Calculated properties

Within LAK on r2SCAN geometries, an In atom (bonded to 5 O at 2.03 to 2.27 Å) in InGaZnO4 in a low-density amorphous state at 5.53 g/cm³ (defect-free, quenched sample 5) (remark: such values missed their lab check, which had only other elements; a learned potential made the glass) is found to have a quadrupole coupling C_Q of ¹¹⁵In of -241 MHz.